Relaxed structures from a DFT study of P on C's site at the C core of the basal 30° Shockley partial in SiC (P63mc)

They can include metastable forms and reference structures, such as a clean host or a free molecule. Learned potentials proposed many of the starting structures, and made any amorphous part.

The defect in the dipole's cell (C447PSi448, net moment 1 μB), relaxed in r2SCAN:
896
Lattice="19.1785 -20.1684 -0.681 18.2296 20.1684 0.7312 0 0 12.3107" pbc="T T T"
Si 20.824 -2.2 0.13
C 15.417 -0.332 0.083
Si 11.841 0.264 0.079
C 17.264 -17.957 0.193
Si 20.824 -17.33 0.198
C 20.901 -5.353 0.24
Si 19.11 -4.73 0.226
C 19.059 -2.835 0.154
C 24.435 -2.8 0.183
Si 15.499 -2.222 0.188
Si 26.211 -2.137 0.195
C 15.549 -15.435 0.286
C 20.88 -15.439 0.251
Si 19.107 -14.808 0.261
C 19.138 -12.912 0.291
C 24.497 -12.921 0.315
Si 15.584 -12.29 0.325
Si 20.922 -12.287 0.292
C 15.593 -10.406 0.324
C 20.932 -10.396 0.303
Si 17.37 -9.773 0.302
Si 22.713 -9.76 0.324
C 17.365 -7.881 0.283
C 22.708 -7.859 0.317
Si 15.586 -7.264 0.297
Si 20.921 -7.244 0.283
C 15.568 -5.378 0.269
Si 13.788 -4.759 0.31
Si 24.476 -4.696 0.277
C 13.749 -2.865 0.268
C 10.234 -0.508 0.311
C 13.804 -12.905 0.364
C 10.257 -10.393 0.428
C 26.287 -10.401 0.384
Si 12.037 -9.778 0.376
C 12.035 -7.897 0.356
Si 10.253 -7.292 0.421
Si 26.286 -7.21 0.392
C 10.249 -5.422 0.434
C 26.282 -5.299 0.358
Si 10.243 -2.323 0.43
Si 28.07 -9.767 0.451
C 28.067 -7.855 0.477
Si 8.477 -4.788 0.507
Si 29.895 -4.699 0.543
C 31.672 -5.35 0.597
C 8.477 -2.911 0.558
C 29.939 -2.802 0.603
C 3.215 -2.844 0.669
Si 4.993 -2.219 0.658
Si 31.751 -2.192 0.69
Si 8.643 0.259 0.717
C 5.053 -0.324 0.763
C 31.877 -0.298 0.837
Si 3.308 0.315 0.784
Si 35.414 0.321 0.839
Si 30.14 0.344 0.91
C 3.413 2.206 0.878
Si 7.033 2.8 0.946
C 8.82 2.135 1.006
C 30.2 2.242 1.025
Si 33.735 2.845 0.962
C 7.079 4.695 0.999
Si 5.294 5.346 0.967
Si 7.109 7.864 1.042
Si 28.479 2.971 1.142
Si 10.696 5.297 1.122
Si 32.015 5.373 1.07
C 10.689 7.213 1.123
C 28.49 4.827 1.163
Si 26.71 5.42 1.24
C 26.708 7.297 1.232
Si 12.472 7.855 1.205
Si 28.487 7.902 1.173
C 12.464 9.755 1.215
Si 24.926 10.397 1.229
C 24.927 12.278 1.227
Si 12.472 12.924 1.248
C 25.001 2.252 1.314
Si 12.523 2.78 1.344
C 12.498 4.682 1.253
C 23.184 4.753 1.32
Si 16.081 5.351 1.324
Si 21.406 5.373 1.34
C 16.054 7.247 1.281
C 21.385 7.265 1.308
Si 17.829 7.877 1.302
Si 23.154 7.896 1.284
C 17.818 9.766 1.292
C 23.149 9.776 1.266
Si 14.248 10.391 1.261
Si 19.597 10.4 1.292
C 14.253 12.291 1.282
C 19.603 12.293 1.301
Si 17.827 12.915 1.309
Si 23.158 12.909 1.272
C 17.85 14.805 1.341
C 23.172 14.793 1.304
Si 16.079 15.438 1.34
Si 21.408 15.432 1.34
Si 25.077 0.353 1.435
C 14.348 2.188 1.415
C 19.714 2.216 1.424
Si 17.926 2.838 1.422
Si 23.227 2.865 1.369
C 17.869 4.727 1.355
C 16.128 17.334 1.401
Si 17.917 17.964 1.419
C 23.348 -0.298 1.523
Si 19.818 0.32 1.531
C 17.994 19.859 1.498
C 18.073 -0.322 1.569
Si 14.482 0.293 1.6
C 19.922 -17.958 1.723
Si 18.159 -17.328 1.741
C 16.403 -2.849 1.726
C 21.736 -2.823 1.691
Si 18.159 -2.211 1.681
Si 23.506 -2.181 1.686
C 12.726 -0.357 1.694
C 18.21 -15.439 1.795
Si 16.442 -14.806 1.825
Si 21.785 -14.811 1.8
C 21.815 -12.913 1.829
Si 18.249 -12.29 1.835
C 18.26 -10.402 1.839
Si 20.039 -9.767 1.838
C 14.7 -7.888 1.845
C 20.033 -7.872 1.823
Si 18.251 -7.254 1.815
C 18.231 -5.367 1.777
C 23.585 -5.334 1.818
Si 16.448 -4.742 1.789
Si 21.786 -4.718 1.773
C 27.208 -2.721 1.815
Si 12.844 -2.241 1.809
C 16.469 -12.914 1.855
Si 12.923 -12.278 1.914
Si 23.603 -12.291 1.852
C 12.929 -10.401 1.906
C 23.609 -10.394 1.869
Si 14.705 -9.776 1.866
Si 25.393 -9.758 1.914
C 25.389 -7.847 1.92
Si 12.92 -7.276 1.883
Si 23.599 -7.229 1.86
C 12.907 -5.395 1.866
Si 27.192 -4.654 1.903
Si 9.364 -9.779 1.976
C 9.361 -7.905 1.964
Si 7.588 -7.28 2.026
Si 28.966 -7.223 2.033
Si 11.129 -4.782 1.96
C 11.098 -2.888 1.987
C 7.594 -5.405 2.053
C 28.976 -5.317 2.051
Si 5.835 -4.751 2.111
Si 7.647 -2.253 2.137
Si 29.051 -2.16 2.144
Si 32.58 -4.722 2.16
C 5.864 -2.858 2.174
C 32.629 -2.825 2.228
Si 2.342 -2.208 2.22
Si 34.427 -2.201 2.267
C 7.751 -0.36 2.252
C 2.407 -0.312 2.3
Si 0.656 0.32 2.32
Si 5.987 0.293 2.305
Si 27.636 0.55 2.347
C 34.514 -0.306 2.366
Si 32.758 0.329 2.402
Si 4.33 2.826 2.435
C 29.274 -0.294 2.455
C 6.106 2.183 2.453
C 32.841 2.219 2.496
C 4.386 4.719 2.49
Si 9.774 2.729 2.623
Si 31.09 2.86 2.566
C 9.789 4.649 2.628
C 31.123 4.749 2.614
Si 7.997 5.312 2.562
C 8.006 7.224 2.586
C 27.62 2.369 2.705
Si 29.369 5.417 2.694
C 29.376 7.294 2.703
Si 9.792 7.851 2.653
C 9.787 9.756 2.679
Si 11.569 10.394 2.744
Si 25.853 2.918 2.824
C 25.828 4.791 2.797
Si 13.397 5.329 2.793
Si 24.055 5.397 2.843
C 13.376 7.232 2.757
C 18.723 7.256 2.848
C 24.043 7.281 2.82
Si 15.155 7.867 2.808
Si 20.495 7.885 2.845
Si 25.817 7.902 2.777
C 15.144 9.76 2.805
C 20.486 9.771 2.829
C 25.814 9.775 2.76
Si 16.925 10.395 2.828
Si 22.262 10.402 2.81
C 11.569 12.301 2.772
C 16.931 12.291 2.843
C 22.267 12.291 2.813
Si 15.152 12.916 2.831
Si 20.494 12.915 2.841
C 11.605 2.131 2.884
C 22.362 2.23 2.927
Si 15.246 2.824 2.941
Si 20.584 2.848 2.948
C 15.195 4.715 2.862
C 20.531 4.737 2.89
Si 18.749 5.362 2.886
C 15.176 14.808 2.863
C 20.514 14.802 2.873
Si 18.746 15.436 2.89
C 18.79 17.33 2.948
C 26.057 -0.247 2.989
Si 22.455 0.335 3.043
C 17.047 2.206 2.97
C 15.433 -0.337 3.128
C 20.712 -0.312 3.087
Si 17.17 0.31 3.085
C 19.06 -2.836 3.233
Si 20.823 -2.199 3.209
C 17.263 -17.956 3.27
Si 20.826 -17.331 3.274
C 20.881 -15.44 3.328
Si 19.108 -14.808 3.338
C 15.572 -5.382 3.343
C 20.901 -5.354 3.319
Si 19.111 -4.73 3.304
C 13.762 -2.876 3.33
C 24.452 -2.787 3.259
Si 15.507 -2.225 3.254
Si 26.238 -2.117 3.279
Si 11.796 0.242 3.263
C 15.549 -15.435 3.363
C 13.805 -12.906 3.441
C 19.138 -12.913 3.369
C 24.497 -12.921 3.392
Si 15.584 -12.29 3.401
Si 20.923 -12.288 3.369
C 15.594 -10.407 3.399
C 20.932 -10.397 3.38
Si 17.37 -9.774 3.378
Si 22.714 -9.762 3.401
C 12.035 -7.899 3.433
C 17.366 -7.882 3.359
C 22.707 -7.862 3.395
Si 15.587 -7.266 3.374
Si 20.921 -7.244 3.361
C 26.284 -5.299 3.434
Si 13.793 -4.765 3.381
Si 24.482 -4.689 3.354
C 10.256 -10.394 3.506
C 26.287 -10.402 3.462
Si 12.037 -9.78 3.452
Si 28.07 -9.767 3.528
Si 10.252 -7.297 3.489
Si 26.286 -7.21 3.468
C 10.247 -5.431 3.499
C 28.067 -7.855 3.554
Si 8.477 -4.794 3.589
Si 29.893 -4.7 3.626
Si 10.236 -2.328 3.6
C 31.672 -5.35 3.675
C 8.475 -2.92 3.655
C 3.211 -2.844 3.743
C 29.935 -2.803 3.693
Si 4.989 -2.22 3.729
Si 31.746 -2.187 3.775
C 5.054 -0.325 3.812
Si 3.308 0.314 3.845
C 31.857 -0.294 3.934
Si 8.582 0.258 3.86
Si 35.414 0.322 3.916
Si 30.1 0.352 4.005
C 3.415 2.205 3.953
Si 7.029 2.803 4.028
Si 33.734 2.846 4.039
Si 5.295 5.345 4.045
C 10.218 -0.512 4.148
C 8.808 2.137 4.092
C 30.203 2.24 4.109
C 7.078 4.697 4.078
Si 32.016 5.373 4.147
Si 7.109 7.862 4.119
Si 28.474 2.927 4.228
C 28.485 4.802 4.244
Si 10.7 5.298 4.195
C 10.691 7.213 4.2
C 12.505 4.689 4.322
Si 26.712 5.414 4.318
C 26.709 7.293 4.309
Si 12.474 7.856 4.279
Si 28.487 7.903 4.25
C 12.465 9.756 4.292
C 23.149 9.776 4.344
Si 14.249 10.391 4.338
Si 24.926 10.398 4.306
C 24.927 12.28 4.303
Si 12.472 12.923 4.325
Si 23.157 12.908 4.348
C 25.001 2.261 4.388
Si 12.541 2.794 4.409
Si 23.228 2.866 4.445
C 17.869 4.727 4.432
C 23.183 4.754 4.398
Si 16.081 5.351 4.399
Si 21.406 5.374 4.417
C 16.054 7.247 4.358
C 21.384 7.265 4.386
Si 17.829 7.877 4.38
Si 23.154 7.896 4.361
C 17.818 9.766 4.369
Si 19.597 10.399 4.37
C 14.253 12.292 4.359
C 19.602 12.292 4.378
Si 17.826 12.915 4.387
C 17.85 14.804 4.418
C 23.171 14.791 4.379
Si 16.079 15.438 4.417
Si 21.406 15.431 4.416
Si 25.117 0.37 4.496
C 14.365 2.19 4.484
C 19.714 2.216 4.502
Si 17.926 2.837 4.498
C 16.128 17.333 4.478
Si 17.916 17.964 4.496
C 18.067 -0.322 4.646
C 23.369 -0.289 4.585
Si 14.551 0.294 4.644
Si 19.814 0.32 4.608
C 17.991 19.859 4.576
C 12.857 -0.371 4.723
C 19.922 -17.958 4.799
Si 18.159 -17.328 4.818
Si 21.788 -4.716 4.849
C 16.401 -2.849 4.803
C 21.74 -2.82 4.767
Si 18.158 -2.211 4.758
Si 23.51 -2.174 4.759
C 18.21 -15.439 4.872
Si 16.442 -14.806 4.902
Si 21.784 -14.809 4.877
C 16.468 -12.913 4.932
C 21.814 -12.912 4.907
Si 18.249 -12.29 4.912
Si 23.604 -12.292 4.93
C 18.26 -10.402 4.917
C 23.609 -10.395 4.947
Si 14.709 -9.781 4.944
Si 20.039 -9.768 4.915
C 14.709 -7.898 4.923
C 20.033 -7.872 4.901
Si 18.25 -7.255 4.892
Si 23.6 -7.229 4.936
C 12.933 -5.427 4.941
C 18.231 -5.367 4.855
C 23.586 -5.334 4.892
Si 16.447 -4.742 4.866
C 27.199 -2.731 4.896
Si 12.883 -2.267 4.871
Si 12.924 -12.277 4.991
C 12.93 -10.401 4.983
Si 25.393 -9.758 4.991
C 9.362 -7.902 5.041
C 25.389 -7.846 4.997
Si 12.933 -7.293 4.959
Si 11.158 -4.846 5.017
Si 27.19 -4.658 4.981
C 11.173 -3.016 5.023
Si 9.364 -9.778 5.053
Si 7.587 -7.281 5.104
Si 28.965 -7.225 5.111
C 7.589 -5.407 5.131
C 28.974 -5.321 5.129
Si 5.827 -4.756 5.188
Si 32.582 -4.724 5.237
C 5.84 -2.869 5.25
Si 7.602 -2.251 5.208
Si 29.022 -2.148 5.223
C 32.634 -2.828 5.304
Si 2.342 -2.208 5.297
Si 34.43 -2.201 5.344
C 7.609 -0.358 5.317
C 2.411 -0.313 5.372
C 34.522 -0.306 5.442
Si 0.656 0.319 5.395
Si 5.917 0.302 5.377
C 29.161 -0.263 5.516
Si 32.77 0.33 5.472
C 6.093 2.188 5.531
Si 4.324 2.833 5.513
C 32.845 2.22 5.574
Si 31.094 2.863 5.64
C 4.383 4.722 5.568
Si 8.001 5.311 5.638
Si 9.799 2.738 5.687
C 9.797 4.653 5.703
C 31.124 4.75 5.691
C 8.007 7.223 5.663
Si 9.793 7.851 5.729
C 27.591 2.372 5.778
Si 29.37 5.419 5.763
C 13.377 7.236 5.833
C 29.377 7.295 5.778
C 9.787 9.757 5.756
C 25.815 9.775 5.837
Si 11.569 10.394 5.822
C 11.569 12.301 5.849
C 10.252 -0.518 5.922
C 11.647 2.159 5.945
Si 25.838 2.928 5.899
C 15.196 4.717 5.94
C 25.822 4.797 5.877
Si 13.4 5.337 5.867
Si 24.051 5.4 5.921
C 18.722 7.256 5.926
C 24.041 7.283 5.898
Si 15.156 7.869 5.885
Si 20.495 7.885 5.922
Si 25.817 7.901 5.854
C 15.145 9.761 5.883
C 20.486 9.771 5.907
Si 16.926 10.395 5.906
Si 22.262 10.402 5.888
C 16.931 12.291 5.92
C 22.267 12.291 5.89
Si 15.152 12.915 5.908
Si 20.494 12.915 5.918
C 15.178 14.807 5.94
C 20.514 14.802 5.95
C 25.95 -0.285 6.045
C 17.05 2.207 6.048
C 22.365 2.23 6.005
Si 15.251 2.827 6.015
Si 20.585 2.848 6.026
C 20.531 4.736 5.968
Si 18.749 5.362 5.964
Si 18.746 15.436 5.967
C 18.789 17.33 6.025
Si 22.465 0.336 6.112
Si 27.591 0.554 6.141
C 15.438 -0.335 6.21
C 20.717 -0.311 6.163
Si 11.888 0.269 6.166
Si 17.174 0.311 6.169
C 17.263 -17.957 6.348
C 19.061 -2.835 6.31
C 24.435 -2.8 6.339
Si 15.511 -2.224 6.335
Si 20.825 -2.199 6.286
Si 20.822 -17.329 6.352
C 15.548 -15.435 6.441
C 20.879 -15.439 6.405
Si 19.107 -14.807 6.416
C 19.138 -12.912 6.446
Si 20.922 -12.288 6.447
C 17.366 -7.882 6.438
Si 20.921 -7.244 6.438
C 15.573 -5.381 6.422
C 20.902 -5.353 6.396
Si 19.111 -4.73 6.382
Si 24.476 -4.696 6.432
C 13.763 -2.873 6.416
Si 26.21 -2.137 6.351
C 13.804 -12.906 6.52
C 24.499 -12.924 6.471
Si 15.584 -12.29 6.48
C 15.594 -10.407 6.479
C 20.932 -10.397 6.457
C 26.287 -10.401 6.539
Si 12.038 -9.78 6.53
Si 17.37 -9.774 6.457
Si 22.713 -9.76 6.478
C 12.035 -7.9 6.51
C 22.708 -7.86 6.472
Si 15.588 -7.266 6.452
Si 26.286 -7.21 6.547
C 26.282 -5.299 6.513
Si 13.794 -4.766 6.458
Si 10.259 -2.329 6.494
C 10.257 -10.394 6.583
Si 28.071 -9.767 6.606
C 28.067 -7.855 6.632
Si 10.252 -7.299 6.569
C 10.248 -5.432 6.571
Si 8.48 -4.788 6.657
Si 29.895 -4.699 6.698
C 8.489 -2.904 6.703
C 31.672 -5.35 6.752
C 3.209 -2.846 6.823
C 29.939 -2.802 6.759
Si 4.983 -2.222 6.808
Si 31.752 -2.192 6.845
Si 8.66 0.244 6.768
C 5.03 -0.327 6.894
Si 3.294 0.315 6.929
C 31.877 -0.297 6.993
Si 35.413 0.321 6.995
C 3.41 2.206 7.03
Si 30.141 0.344 7.066
C 8.846 2.113 7.15
Si 7.042 2.789 7.097
Si 33.734 2.845 7.117
Si 5.298 5.341 7.122
C 30.2 2.242 7.181
C 7.087 4.687 7.154
Si 32.015 5.373 7.225
Si 7.11 7.863 7.196
Si 28.479 2.971 7.297
C 28.49 4.826 7.318
Si 10.701 5.303 7.274
C 10.691 7.216 7.278
Si 28.487 7.902 7.328
C 12.508 4.706 7.399
Si 26.71 5.419 7.395
C 16.053 7.248 7.436
C 26.708 7.296 7.387
Si 12.474 7.856 7.358
Si 23.154 7.896 7.439
C 12.465 9.756 7.37
C 17.818 9.766 7.447
C 23.149 9.775 7.422
Si 14.249 10.391 7.416
Si 19.597 10.399 7.448
Si 24.925 10.396 7.383
C 14.253 12.292 7.437
C 24.926 12.277 7.38
Si 12.472 12.923 7.403
Si 23.156 12.907 7.427
C 25.001 2.252 7.47
Si 12.553 2.822 7.476
Si 23.227 2.865 7.525
C 17.868 4.727 7.51
C 23.183 4.753 7.476
Si 16.08 5.351 7.478
Si 21.406 5.373 7.496
C 21.384 7.265 7.464
Si 17.829 7.877 7.458
C 19.602 12.293 7.456
Si 17.826 12.915 7.465
C 17.85 14.805 7.497
C 23.17 14.79 7.458
Si 16.079 15.438 7.495
Si 21.405 15.43 7.494
Si 25.077 0.353 7.591
C 14.364 2.195 7.561
C 19.713 2.216 7.58
Si 17.926 2.838 7.577
C 16.127 17.334 7.557
Si 17.916 17.964 7.575
C 18.07 -0.321 7.725
C 23.348 -0.297 7.68
Si 14.524 0.3 7.708
Si 19.817 0.321 7.687
C 17.992 19.859 7.655
C 21.735 -2.823 7.848
Si 18.159 -2.21 7.837
Si 23.505 -2.181 7.843
C 12.774 -0.356 7.756
C 19.922 -17.958 7.878
Si 18.159 -17.328 7.896
C 18.21 -15.439 7.95
C 18.231 -5.366 7.933
Si 16.448 -4.741 7.944
Si 21.786 -4.718 7.929
C 16.402 -2.848 7.882
Si 12.858 -2.248 7.943
Si 16.442 -14.806 7.98
Si 21.783 -14.81 7.953
C 16.469 -12.914 8.01
C 21.814 -12.912 7.984
Si 18.249 -12.29 7.99
Si 23.602 -12.288 8.005
C 18.26 -10.402 7.995
C 23.608 -10.392 8.023
Si 14.706 -9.777 8.021
Si 20.039 -9.767 7.993
C 14.702 -7.889 8
C 20.033 -7.871 7.979
Si 12.923 -7.281 8.036
Si 18.251 -7.254 7.97
Si 23.599 -7.229 8.015
C 12.914 -5.402 8.016
C 23.585 -5.334 7.973
C 27.208 -2.721 7.97
Si 12.923 -12.278 8.069
C 12.929 -10.401 8.062
Si 9.364 -9.778 8.132
Si 25.393 -9.758 8.068
C 9.362 -7.901 8.12
C 25.389 -7.846 8.075
Si 11.139 -4.803 8.076
Si 27.192 -4.654 8.058
C 11.112 -2.903 8.066
Si 7.587 -7.283 8.178
Si 28.966 -7.223 8.189
C 7.592 -5.409 8.2
C 28.976 -5.318 8.206
Si 5.831 -4.753 8.263
Si 32.58 -4.722 8.315
C 5.862 -2.86 8.322
Si 7.642 -2.256 8.276
Si 29.052 -2.16 8.299
C 7.713 -0.357 8.329
C 32.629 -2.825 8.384
Si 2.341 -2.208 8.376
Si 34.427 -2.201 8.423
Si 5.951 0.294 8.416
C 2.407 -0.312 8.455
C 34.515 -0.306 8.523
Si 0.656 0.32 8.475
Si 27.636 0.55 8.502
C 29.274 -0.294 8.61
Si 32.758 0.329 8.558
C 6.101 2.185 8.601
Si 4.324 2.829 8.587
C 4.383 4.721 8.644
C 32.841 2.219 8.652
Si 31.09 2.861 8.722
Si 7.999 5.316 8.714
C 8.007 7.227 8.74
Si 9.785 2.733 8.764
C 9.794 4.651 8.779
C 31.123 4.749 8.77
Si 29.369 5.417 8.85
Si 9.793 7.853 8.808
C 9.787 9.758 8.834
C 27.62 2.369 8.86
C 13.377 7.236 8.914
C 29.376 7.294 8.859
Si 25.817 7.902 8.932
C 25.815 9.776 8.915
Si 11.57 10.394 8.9
C 11.57 12.301 8.927
C 11.661 2.204 9.017
Si 25.853 2.918 8.979
C 15.194 4.716 9.019
C 20.529 4.737 9.046
C 25.828 4.791 8.953
Si 13.399 5.337 8.952
Si 18.748 5.362 9.042
Si 24.055 5.397 8.999
C 18.722 7.256 9.004
C 24.043 7.282 8.976
Si 15.156 7.869 8.964
Si 20.494 7.885 9
C 15.144 9.761 8.961
C 20.486 9.771 8.985
Si 16.926 10.395 8.984
Si 22.262 10.402 8.966
C 16.931 12.292 8.998
C 22.267 12.291 8.969
Si 15.152 12.916 8.986
Si 20.494 12.915 8.996
C 15.177 14.808 9.018
C 20.514 14.801 9.029
Si 18.746 15.436 9.045
C 26.057 -0.247 9.144
C 17.047 2.207 9.126
C 22.361 2.23 9.083
Si 15.249 2.826 9.099
Si 20.582 2.848 9.105
C 18.789 17.33 9.104
C 20.707 -0.312 9.245
Si 17.163 0.311 9.242
Si 22.452 0.335 9.199
C 15.416 -0.332 9.281
Si 12.024 0.371 9.271
C 17.264 -17.956 9.426
Si 20.825 -17.33 9.429
C 19.057 -2.834 9.39
C 24.452 -2.787 9.415
Si 15.5 -2.223 9.409
Si 20.821 -2.199 9.365
Si 26.238 -2.117 9.435
C 15.549 -15.435 9.518
C 20.88 -15.439 9.483
Si 19.107 -14.808 9.493
C 19.138 -12.913 9.524
C 24.492 -12.913 9.548
Si 20.922 -12.287 9.525
C 20.931 -10.396 9.535
Si 17.37 -9.773 9.534
C 17.365 -7.881 9.515
C 22.707 -7.861 9.55
Si 15.586 -7.264 9.53
Si 20.92 -7.244 9.516
C 15.568 -5.379 9.499
C 20.9 -5.353 9.474
Si 13.788 -4.764 9.536
Si 19.109 -4.729 9.461
Si 24.482 -4.689 9.509
C 13.748 -2.87 9.482
C 13.805 -12.905 9.597
Si 15.584 -12.29 9.557
C 15.594 -10.407 9.555
C 26.287 -10.4 9.617
Si 12.037 -9.778 9.607
Si 22.713 -9.761 9.556
C 12.036 -7.896 9.588
Si 10.255 -7.289 9.644
Si 26.286 -7.21 9.623
C 26.284 -5.299 9.589
C 10.257 -10.392 9.661
Si 28.071 -9.766 9.683
C 28.067 -7.854 9.709
C 10.254 -5.412 9.65
Si 8.463 -4.811 9.742
Si 10.252 -2.512 9.685
C 31.672 -5.35 9.83
Si 29.893 -4.7 9.781
C 8.46 -2.937 9.796
C 29.935 -2.804 9.849
C 3.215 -2.843 9.898
Si 4.994 -2.22 9.883
Si 31.746 -2.187 9.93
C 5.065 -0.323 9.962
Si 3.312 0.315 9.999
Si 8.36 0.377 9.958
P 10.265 -0.422 10.087
C 31.857 -0.294 10.089
Si 35.416 0.322 10.073
C 3.415 2.206 10.107
Si 30.1 0.352 10.161
C 8.771 2.199 10.232
Si 6.999 2.847 10.18
Si 33.735 2.846 10.194
C 7.064 4.723 10.231
Si 5.284 5.359 10.199
C 30.203 2.24 10.265
Si 32.016 5.373 10.302
Si 7.108 7.865 10.274
Si 28.474 2.928 10.384
C 28.485 4.802 10.4
Si 10.698 5.301 10.354
C 10.689 7.215 10.356
Si 12.473 7.855 10.438
Si 28.487 7.904 10.406
C 12.465 9.755 10.448
C 25 2.261 10.544
C 12.506 4.703 10.487
Si 26.712 5.414 10.473
C 16.053 7.247 10.515
C 21.384 7.265 10.541
C 26.709 7.294 10.465
Si 17.829 7.877 10.536
Si 23.154 7.897 10.516
C 17.818 9.766 10.525
C 23.149 9.776 10.499
Si 14.249 10.391 10.494
Si 19.597 10.399 10.526
Si 24.926 10.398 10.461
C 14.253 12.292 10.515
C 19.603 12.292 10.534
C 24.928 12.28 10.458
Si 12.472 12.923 10.481
Si 17.827 12.915 10.543
Si 23.158 12.909 10.504
C 23.173 14.793 10.534
C 14.366 2.192 10.646
Si 12.549 2.816 10.583
Si 23.227 2.866 10.6
C 17.867 4.726 10.589
C 23.183 4.754 10.553
Si 16.078 5.35 10.558
Si 21.406 5.374 10.573
C 17.851 14.805 10.575
Si 16.079 15.438 10.573
Si 21.407 15.432 10.571
C 16.129 17.333 10.634
C 23.368 -0.289 10.74
Si 25.116 0.37 10.651
C 19.71 2.216 10.659
Si 17.922 2.836 10.657
Si 17.917 17.964 10.653
C 17.994 19.859 10.733
C 18.054 -0.321 10.806
Si 14.549 0.294 10.826
Si 19.807 0.32 10.766
C 21.739 -2.82 10.922
Si 18.151 -2.21 10.915
Si 23.51 -2.174 10.915
C 12.843 -0.36 10.895
C 19.925 -17.959 10.956
Si 18.16 -17.329 10.974
C 18.211 -15.439 11.028
Si 21.781 -14.807 11.033
Si 18.249 -7.253 11.048
C 18.227 -5.365 11.011
C 23.586 -5.334 11.047
Si 16.442 -4.739 11.023
Si 21.788 -4.716 11.005
C 16.391 -2.844 10.961
Si 12.872 -2.258 11.031
Si 16.442 -14.806 11.058
C 16.469 -12.913 11.088
C 21.813 -12.91 11.063
Si 12.924 -12.276 11.146
Si 18.249 -12.289 11.068
Si 23.601 -12.287 11.086
C 12.929 -10.399 11.139
C 18.259 -10.402 11.072
C 23.608 -10.392 11.103
Si 14.708 -9.78 11.099
Si 20.038 -9.767 11.071
Si 25.393 -9.757 11.147
C 14.708 -7.896 11.078
C 20.032 -7.871 11.057
Si 12.932 -7.29 11.116
Si 23.599 -7.229 11.092
C 12.931 -5.422 11.098
Si 27.19 -4.658 11.136
C 27.199 -2.731 11.051
Si 9.366 -9.773 11.209
C 9.365 -7.893 11.197
C 25.389 -7.846 11.152
Si 11.159 -4.843 11.196
C 11.159 -3.003 11.211
Si 7.587 -7.283 11.261
Si 28.965 -7.225 11.267
C 7.589 -5.411 11.289
C 28.974 -5.321 11.285
Si 5.829 -4.753 11.344
Si 32.582 -4.723 11.392
C 5.85 -2.864 11.404
Si 7.617 -2.244 11.369
Si 29.022 -2.148 11.378
C 32.635 -2.828 11.459
Si 2.348 -2.208 11.453
Si 34.43 -2.201 11.499
C 2.424 -0.312 11.532
C 7.617 -0.343 11.498
Si 5.912 0.308 11.548
C 34.522 -0.307 11.597
Si 0.664 0.319 11.552
Si 32.77 0.33 11.627
C 29.161 -0.263 11.671
C 6.087 2.199 11.685
C 32.845 2.22 11.729
Si 4.318 2.838 11.669
C 4.379 4.727 11.723
Si 31.094 2.863 11.796
C 31.125 4.751 11.847
Si 7.995 5.319 11.795
C 8.005 7.228 11.819
C 27.591 2.372 11.933
Si 9.779 2.741 11.852
C 9.789 4.655 11.858
Si 29.37 5.42 11.919
C 29.377 7.295 11.933
Si 9.792 7.852 11.886
C 9.787 9.757 11.912
C 25.822 4.798 12.032
Si 13.396 5.332 12.036
C 13.376 7.234 11.994
Si 15.155 7.868 12.042
Si 25.818 7.903 12.009
C 15.144 9.76 12.039
C 25.816 9.778 11.992
Si 11.569 10.394 11.978
Si 22.262 10.403 12.043
C 11.569 12.301 12.005
C 22.268 12.292 12.046
C 11.625 2.154 12.097
Si 25.838 2.929 12.054
C 15.192 4.715 12.1
C 20.531 4.736 12.123
Si 18.749 5.362 12.119
Si 24.052 5.401 12.076
C 18.723 7.256 12.081
C 24.042 7.284 12.053
Si 20.495 7.885 12.078
C 20.486 9.771 12.063
Si 16.926 10.395 12.061
C 16.931 12.291 12.076
Si 15.152 12.915 12.064
Si 20.495 12.916 12.074
C 15.178 14.807 12.096
C 20.516 14.803 12.106
Si 18.748 15.437 12.123
C 25.95 -0.285 12.2
C 17.044 2.207 12.208
C 22.365 2.23 12.16
Si 15.243 2.824 12.183
Si 20.584 2.848 12.182
C 18.793 17.331 12.181
C 20.716 -0.312 12.317
Si 17.161 0.311 12.337
Si 22.464 0.336 12.266
Si 27.591 0.554 12.296
